the reaction Ru(cymene)* → Ru(cyclo[C(CH(CH2)(CH3))CHCHC(CH3)CHCH])* + H* on Ru(10-15) (cymene: p-cymene) was studied in RPBE//rev-vdW-DF2 (remark: this method puts whole depositions too far uphill), where its reaction energy (each species adsorbed separately) equals -0.36 eV.